compound, symmetry, functional, result
MgMoRh2, P4/mmm, DFT (r2SCAN), width of the photon-energy range with hyperbolic dispersion 0.00 eV; absorptive part ε_2 of the interband dielectric function averaged from 800 to 2500 nm 35
Tc2NiKO8, C2/m, r2SCAN+U, bulk resistivity times mean free path along the axis where the product is largest 715 ×10⁻¹⁶ Ω m²; spin polarization of the current -100 %